First-principles data

PBEsol predicts that PtCo2 in No. 227 (tetrahedral magnetic structure) has a net moment of 0.00 μB/atom.
r2SCAN+rVV10 predicts that Mn5Al6 in No. 71 has a net moment of 1.28 μB/atom.
PBEsol predicts that RuNi2Pt2Pd in No. 123 ((001)-plane biaxial strain: +2%) has a net moment of 0.23 μB/atom.
MGGAC predicts that NpSn3 in P4/mmm has a net moment of 0.00 μB/atom.